* Si2CGe(11-20) (No. 156), film thickness 6.8 Å: GGA-PBE ionization energy 4.38 eV
* corundum-type In2O3(0001), film thickness 9.6 Å: GGA-PBE ionization energy 6.34 eV; vs lab value: In2O3 (Ia-3): ionisation energy 8.15 eV